Computed values

Formula & Symmetry & Functional & Result \\
\hline
C$_{12}$H$_{12}$N$_{2}$O$_{4}$ & Cc, monoclinic & r2SCAN+rVV10 & effective hole mass along a direction tilted 2° from the normal to the b–c plane 6.6 m_0; hole mass 2° off the c-axis 26 m_0 \\
Li$_{4}$TiIrO$_{6}$ & C2, monoclinic & DFT (r2SCAN) & hole effective mass along [010] 2.4 m_0; effective hole mass along a direction tilted 3° from the normal to the b–c plane 3.6 m_0; hole mass 3° off the c-axis 8.1 m_0 \\
LiGaHfBr$_{6}$ & P-31c, trigonal & r2SCAN+rVV10 & m$_{h}$ (∥ ab) 0.69 m_0; hole mass parallel to the c-axis 0.58 m_0 \\
Cs4CeO4 & C2/m & r2SCAN+rVV10 & effective mass of holes at 13° to the ab-plane normal 1.2 m_0; hole effective mass along [010] 15 m_0; hole effective mass at 13° from the a axis 28 m_0 \\
Pd$_{3}$As$_{2}$S$_{8}$ & P-3m1, trigonal & r2SCAN+rVV10 & m$_{h}$ (∥ ab) 1.7 m_0; hole mass parallel to the c-axis 1.5 m_0 \\
C$_{28}$H$_{37}$N$_{3}$O$_{9}$ & P1, triclinic & r2SCAN+rVV10 & hole eff. mass (a direction) 18 m_0 \\
C$_{4}$H$_{12}$N$_{2}$S$_{2}$Zn & C2/c, monoclinic & r2SCAN+rVV10 & hole effective mass along [010] 4.5 m_0; hole mass 2° off the c-axis 5.2 m_0; effective hole mass along a direction tilted 2° from the normal to the b–c plane 23 m_0 \\
Bi$_{2}$CuMnO$_{6}$ & C2, monoclinic & r2SCAN+U & hole mass 4° off the c-axis 1.0 m_0; hole effective mass along [010] 1.1 m_0; effective hole mass along a direction tilted 4° from the normal to the b–c plane 2.3 m_0 \\
C$_{14}$H$_{14}$CuN$_{4}$O$_{6}$ & P-1, triclinic & r2SCAN+rVV10 & hole effective mass along [010] 1.8 m_0 \\
CaB2O2(OH)4 & C2/c & DFT (r2SCAN) & hole mass 4° off the c-axis 2.1 m_0; hole effective mass along [010] 4.4 m_0; effective hole mass along a direction tilted 4° from the normal to the b–c plane 6.9 m_0 \\
NaAgMnI4 & I-4 & r2SCAN+U+rVV10 & m$_{h}$ (∥ ab) 1.7 m_0; hole mass parallel to the c-axis 1.8 m_0 \\
SnTaNbO$_{6}$ & P-31c, trigonal & DFT (r2SCAN) & m$_{h}$ (∥ ab) 0.67 m_0; hole mass parallel to the c-axis 0.57 m_0 \\
Sr$_{6}$Sb$_{2}$AsP & P2$_{1}$/c, monoclinic & r2SCAN+rVV10 & effective mass of holes at 10° to the ab-plane normal 0.82 m_0; hole effective mass along [010] 1.8 m_0; hole effective mass at 10° from the a axis 3.3 m_0 \\
Na$_{4}$VO$_{4}$ & P-1, triclinic & r2SCAN+U & effective mass of holes at an angle of 23° to [1−1−1] 17 m_0; effective mass of holes at an angle of 23° to [11−1] 26 m_0 \\
monoclinic CuEr₂B₄O₁₀ & P2₁/c & DFT (r2SCAN) & hole effective mass at 2° from the a axis 27 m_0; hole effective mass along [010] 33 m_0 \\
C$_{4}$H$_{14}$N$_{2}$O$_{6}$P$_{2}$Zn$_{2}$ & P2$_{1}$/c, monoclinic & r2SCAN+rVV10 & hole mass parallel to the c-axis 5.0 m_0; hole effective mass along [010] 8.9 m_0 \\
C$_{22}$H$_{16}$N$_{2}$O$_{8}$ & P-1, triclinic & r2SCAN+rVV10 & effective mass of holes at an angle of 3° to [011] 8.7 m_0; effective mass of holes at an angle of 23° to [11−1] 47 m_0 \\
NaLi$_{2}$Sb$_{3}$S$_{6}$ & C2/m, monoclinic & DFT (r2SCAN) & hole effective mass along [010] 0.94 m_0; effective hole mass along a direction tilted 6° from the normal to the b–c plane 1.6 m_0; hole mass 6° off the c-axis 4.3 m_0 \\
MgCrBO$_{4}$ & Pnma, orthorhombic & r2SCAN+U & hole mass parallel to the c-axis 2.1 m_0; hole effective mass along [010] 3.1 m_0; hole eff. mass (a direction) 19 m_0 \\
Mn(SO4)Cl & C2/c & r2SCAN+U & effective mass of holes at an angle of 11° to [101] 3.3 m_0; hole effective mass along [010] 7.2 m_0; effective mass of holes at an angle of 10° to [10−1] 7.4 m_0 \\
C$_{11}$H$_{14}$N$_{2}$O$_{7}$S & P2$_{1}$, monoclinic & r2SCAN+rVV10 & hole effective mass along [010] 15 m_0; hole eff. mass (a direction) 48 m_0 \\
RaZn$_{2}$O$_{3}$ & I4/mmm, tetragonal & DFT (r2SCAN) & m$_{h}$ (∥ ab) 0.76 m_0 \\
RbLu(SeO4)2 & P-3 & DFT (r2SCAN) & m$_{h}$ (∥ ab) 10 m_0; hole mass parallel to the c-axis 4.8 m_0 \\
Ca$_{2}$MnN$_{2}$ & C2/m, monoclinic & DFT (r2SCAN) & hole effective mass along [010] 0.28 m_0; hole mass 8° off the c-axis 13 m_0; effective hole mass along a direction tilted 8° from the normal to the b–c plane 27 m_0 \\